Calculated properties

At the DFT-r2SCAN level, CaLa4Si3O13 [P63] shows a calculated energy band gap of 5.26 eV.
At the DFT-r2SCAN level, Lu2Rh2O7 [Fd-3m] shows a plasma frequency of 1.53 eV, a r.m.s. Fermi speed of 1.97 ×10⁵ m/s, a product of resistivity and mean free path of 43.0 ×10⁻¹⁶ Ω m² and a transport spin polarisation of -100 %.